DFT results

crystal; symmetry; method; remark; result
Cd3Pt4Al; #139; PBEsol; -; "elastic modulus C33 242.3 GPa; elastic modulus C44 71.13 GPa; polycrystalline Poisson's ratio ν (Hill average) 0.342; aggregate compressional wave velocity VP 4.189 km/s; aggregate shear-wave velocity VS 2.051 km/s; Debye temperature ΘD from the average sound velocity 271.8 K"
WSi5C6; P3m1; HSE06; -; "elastic modulus C33 553.0 GPa; elastic modulus C44 131.1 GPa; polycrystalline Poisson's ratio ν (Hill average) 0.211; aggregate compressional wave velocity VP 9.525 km/s; aggregate shear-wave velocity VS 5.763 km/s; Debye temperature ΘD from the average sound velocity 860.8 K"
TaAs2; P6422; HSE06; -; "elastic modulus C33 187.6 GPa; elastic modulus C44 30.80 GPa; polycrystalline Poisson's ratio ν (Hill average) 0.352; aggregate compressional wave velocity VP 4.586 km/s; aggregate shear-wave velocity VS 2.190 km/s; Debye temperature ΘD from the average sound velocity 288.0 K"
ordered BaZnSi0.5Ge0.5; #187; PBEsol; -; "elastic modulus C33 71.99 GPa; elastic modulus C44 30.88 GPa; free-carrier plasma energy averaged over all directions 2.221 eV; in-plane Drude plasma frequency 2.552 eV; unscreened plasma frequency along c 1.332 eV; directionally averaged resistivity–mean free path product 45.73 10⁻¹⁶ Ω m²"
Co3TlAl2; #123; LDA; -; "elastic modulus C33 264.3 GPa; elastic modulus C44 92.86 GPa; polycrystalline Poisson's ratio ν (Hill average) 0.288; aggregate compressional wave velocity VP 5.585 km/s; aggregate shear-wave velocity VS 3.047 km/s; Debye temperature ΘD from the average sound velocity 437.4 K"
MgSnN2; #141; PBEsol; -; "elastic modulus C33 256.7 GPa; elastic modulus C44 159.2 GPa; polycrystalline Poisson's ratio ν (Hill average) 0.193; aggregate compressional wave velocity VP 7.216 km/s; aggregate shear-wave velocity VS 4.450 km/s; Debye temperature ΘD from the average sound velocity 653.5 K"
CsBC; P-6m2; r2SCAN; -; "elastic modulus C33 203.2 GPa; elastic modulus C44 39.33 GPa; polycrystalline Poisson's ratio ν (Hill average) 0.217; aggregate compressional wave velocity VP 6.060 km/s; aggregate shear-wave velocity VS 3.643 km/s; Debye temperature ΘD from the average sound velocity 484.2 K"
Li8SF6; #148; PBEsol; -; "elastic modulus C33 65.95 GPa; elastic modulus C44 20.06 GPa; polycrystalline Poisson's ratio ν (Hill average) 0.294; aggregate compressional wave velocity VP 5.996 km/s; aggregate shear-wave velocity VS 3.240 km/s; Debye temperature ΘD from the average sound velocity 490.9 K"
CaAuZn2Si; #107; PBEsol; -; "elastic modulus C33 151.0 GPa; elastic modulus C44 35.77 GPa; polycrystalline Poisson's ratio ν (Hill average) 0.313; aggregate compressional wave velocity VP 4.319 km/s; aggregate shear-wave velocity VS 2.255 km/s; Debye temperature ΘD from the average sound velocity 285.0 K"
Zr2Ir3Al2; #166; PBEsol; -; "elastic modulus C33 268.0 GPa; elastic modulus C44 39.64 GPa; polycrystalline Poisson's ratio ν (Hill average) 0.370; aggregate compressional wave velocity VP 4.757 km/s; aggregate shear-wave velocity VS 2.164 km/s; Debye temperature ΘD from the average sound velocity 281.4 K"
TiSiC2; #160; r2SCAN; -; "elastic modulus C33 388.1 GPa; elastic modulus C44 35.40 GPa; polycrystalline Poisson's ratio ν (Hill average) 0.321; aggregate compressional wave velocity VP 9.103 km/s; aggregate shear-wave velocity VS 4.673 km/s; Debye temperature ΘD from the average sound velocity 685.9 K"
SrMg2H6; #162; PBEsol; -; "elastic modulus C33 54.34 GPa; elastic modulus C44 24.43 GPa; polycrystalline Poisson's ratio ν (Hill average) 0.270; aggregate compressional wave velocity VP 5.680 km/s; aggregate shear-wave velocity VS 3.188 km/s; Debye temperature ΘD from the average sound velocity 451.6 K"
CsRbGeCl4; #107; LDA; -; "elastic modulus C33 53.12 GPa; elastic modulus C44 5.47 GPa; maximum zone-centre vibrational frequency of the computational cell 214.0 cm⁻¹; polycrystalline Poisson's ratio ν (Hill average) 0.319; aggregate compressional wave velocity VP 3.464 km/s; aggregate shear-wave velocity VS 1.786 km/s"
GaSbNP; #156; PBEsol; -; "elastic modulus C33 111.6 GPa; elastic modulus C44 17.03 GPa; polycrystalline Poisson's ratio ν (Hill average) 0.331; aggregate compressional wave velocity VP 4.332 km/s; aggregate shear-wave velocity VS 2.179 km/s; Debye temperature ΘD from the average sound velocity 274.3 K"
Sc3ZnGa3Ge2; #189; PBEsol; -; "elastic modulus C33 158.2 GPa; elastic modulus C44 49.76 GPa; polycrystalline Poisson's ratio ν (Hill average) 0.283; aggregate compressional wave velocity VP 5.076 km/s; aggregate shear-wave velocity VS 2.794 km/s; Debye temperature ΘD from the average sound velocity 359.2 K"
ordered Hf0.5Zr0.5Ni2Al; #187; PBEsol; -; "elastic modulus C33 261.3 GPa; elastic modulus C44 65.34 GPa; polycrystalline Poisson's ratio ν (Hill average) 0.313; aggregate compressional wave velocity VP 5.640 km/s; aggregate shear-wave velocity VS 2.942 km/s; Debye temperature ΘD from the average sound velocity 405.2 K"
MoTi4C5; I4/m; PBEsol; -; "elastic modulus C33 641.1 GPa; elastic modulus C44 188.5 GPa; polycrystalline Poisson's ratio ν (Hill average) 0.206; aggregate compressional wave velocity VP 9.923 km/s; aggregate shear-wave velocity VS 6.039 km/s; Debye temperature ΘD from the average sound velocity 925.5 K"
TaNb2Mo3; P4/mmm; PBEsol; -; "elastic modulus C33 418.2 GPa; elastic modulus C44 73.08 GPa; free-carrier plasma energy averaged over all directions 8.052 eV; in-plane Drude plasma frequency 8.261 eV; unscreened plasma frequency along c 7.617 eV; directionally averaged resistivity–mean free path product 6.590 10⁻¹⁶ Ω m²"
TiAu4; I4/mmm; r2SCAN; doubtful: it relaxed to a cell whose proportions differ from the given one's by over 8%; "elastic modulus C33 166.8 GPa; elastic modulus C44 64.51 GPa; polycrystalline Poisson's ratio ν (Hill average) 0.414; aggregate compressional wave velocity VP 3.276 km/s; aggregate shear-wave velocity VS 1.252 km/s; Debye temperature ΘD from the average sound velocity 159.8 K"
Zr3Sc3Ru2Pd4; I4/mmm; PBEsol; -; "elastic modulus C33 199.9 GPa; elastic modulus C44 55.39 GPa; polycrystalline Poisson's ratio ν (Hill average) 0.347; aggregate compressional wave velocity VP 5.148 km/s; aggregate shear-wave velocity VS 2.494 km/s; Debye temperature ΘD from the average sound velocity 322.6 K"
Zn5S3Te2; I-4m2; PBEsol; -; "elastic modulus C33 84.53 GPa; elastic modulus C44 37.77 GPa; polycrystalline Poisson's ratio ν (Hill average) 0.307; aggregate compressional wave velocity VP 4.542 km/s; aggregate shear-wave velocity VS 2.398 km/s; Debye temperature ΘD from the average sound velocity 283.0 K"
Ti2RhPdGa2; #187; PBEsol; -; "elastic modulus C33 269.1 GPa; elastic modulus C44 28.61 GPa; free-carrier plasma energy averaged over all directions 4.272 eV; in-plane Drude plasma frequency 3.653 eV; unscreened plasma frequency along c 5.296 eV; directionally averaged resistivity–mean free path product 12.80 10⁻¹⁶ Ω m²"
Pd2Ga2Ge; #164; PBEsol; -; "elastic modulus C33 215.1 GPa; elastic modulus C44 34.38 GPa; free-carrier plasma energy averaged over all directions 5.416 eV; in-plane Drude plasma frequency 5.992 eV; unscreened plasma frequency along c 4.025 eV; directionally averaged resistivity–mean free path product 14.22 10⁻¹⁶ Ω m²"
In2SnF4; I4/mmm; LDA; -; "elastic modulus C33 52.33 GPa; elastic modulus C44 22.46 GPa; polycrystalline Poisson's ratio ν (Hill average) 0.308"